DFT results

| Crystal | Symmetry | Case | Method | Remark | Density of states within about 0.4 eV of the Fermi energy [states/eV per atom] |
|---|---|---|---|---|---|
| ScAg4 | I4/m, tetragonal | Pb(Ag) defect, 25% Pb | LDA | doubtful: the average over energy may be far from the value at the Fermi level itself, and can even change the other way | 0.460 |